Simulation summary

formula	system	theory	remark	segregation energy relative to the equivalent site in bulk CuAl2 (negative if bound), most stable site [eV]
Ag substituting for Cu at the (101)[010] symmetric tilt grain boundary in θ-CuAl2	1.08 solute atoms per nm²	DFT-PBEsol	not checked against measurements; a lower structure of the clean boundary exists	-0.18